compound  method  remark  result
tetragonal CdSnP₂(110) covered by hexagonal SrPd₅(10-10)  r²SCAN+rVV10  this method failed a lab check: work of separation  work of separation 2.99 J/m²
cubic InAs(110) covered by orthorhombic MgB₄(101), coincidence cell 2  r²SCAN+rVV10  -  work of separation 1.52 J/m²; shortest film–substrate distance 2.07 Å; dipole potential step across the interface -1.51 eV